Computed values

When a Zn atom (bonded to 4 O; 2.65 Å from the defect) at interstitial H (charge +1; as a hydroxyl; nearest metals Ga at 2.4 Å, In at 2.6 Å, Zn at 2.7 Å, Zn at 2.7 Å and Ga at 2.9 Å) in amorphous InGaZnO4 (cooled at 3 K/ps) is calculated with r2SCAN (remark: such values missed their lab check; a learned potential made the glass), the ⁶⁷Zn quadrupolar coupling constant C_Q is -15.0 MHz and the asymmetry parameter η of the electric field gradient tensor is 0.49.